triclinic Mn5O9F [#1] / r2SCAN+U+rVV10 / C44: 121 GPa / C55: 38.6 GPa / C66: 35.4 GPa / C14: 9.5 GPa / C15: 10.0 GPa / C16: 7.2 GPa
monoclinic HfSn2F8 [#12] / r2SCAN+rVV10 (remark: elastically unstable) / C46: 10.9 GPa